RuCpEt(CO)2 adsorbed on Ru(0001), with a quarter layer of O in hcp hollows (2×2), intact molecule, surface coverage 0.99 nm^-2
functional: r²SCAN+rVV10
remark: at best metastable, as a reacted form is lower in r2SCAN+rVV10
net Bader charge on the adsorbate: -0.65 e
work function change on adsorption: -1.23 eV